At the VASP (PBEsol with hybrid band edges) level, magnesium-doped GaP with a dopant concentration of 10^16.75 cm⁻³, annealed at 550 °C after growth at 1000 °C, an anion share of 0.3 and a hydrogen partial pressure of 10^−1 bar shows a log10 of the free hole concentration p in cm⁻³ of 16.74, an acceptor energy level of 0.0392 eV, a log10 of the compensating charge concentration in cm⁻³ of 12.66, a log10 of the solubility limit in cm⁻³ of 18.24 and a dopant supersaturation of -0.702 eV. At the VASP (PBEsol) level, 4H-SiC, doped with 10^19.65 cm⁻³ Al, grown at 1750 °C with anion share 0.8 shows a log10 of the free hole concentration p in cm⁻³ of 18.92, a log10 of the compensating charge concentration in cm⁻³ of 14.78 and a dopant supersaturation of -0.500 eV.